Computed values

Q: What does r2SCAN give for a single interstitial Rh atom in a-Y2Si2O7 (charge +1, mean over cells' lowest sites) (remark: a learned potential made the glass)?
A: The atoms-in-molecules (AIM) charge on Rh is 0.52 e and the total magnetization is 0.0 μB.

Task: estimate the r2SCAN result for interstitial Rh in amorphous SiBCN containing 8% H (charge -1, mean over cells' lowest sites) (remark: the glass is a bond-switching model; the guest binds to a flaw of the glass in some cells).
Answer: atoms-in-molecules (AIM) charge on Rh -0.35 e and total magnetization 0.0 μB

Task: estimate the r2SCAN result for rhodium diffusion via vacancies in TaN (tantalum nitride) (space group No. 189) (on Ta's site, paired with a vacancy of Ta).
Answer: Bader charge on Rh in the most stable configuration -0.07 e, local magnetic moment on Rh in the most stable configuration 0 μB, defect-induced volume change upon relaxation, lowest-energy state -3.6 Å³, closest Rh-N contact in the lowest-energy structure 2.08 Å and closest Rh-Ta contact in the lowest-energy structure 2.46 Å